Computed values

RbCdSbBr3Cl3 (#1) / hybrid DFT (HSE06) / ΔE$_f$: -1.21 eV/atom
TaAg$_2$Cu$_3$ (P4mm) / PET-MAD-S 1.6 (machine-learned potential) (remark: without LO-TO splitting) / highest Γ-point phonon frequency: 216 1/cm